[PBE0] Hg2LiBSe4 in I-4, +3% (001) biaxial strain: lowest optical phonon at the zone centre (negative if imaginary) = 31.88 cm⁻¹
[MACE-MPA-0 (machine-learned potential)] Sn2Sr3BaS8 in C2: bulk modulus = 30 GPa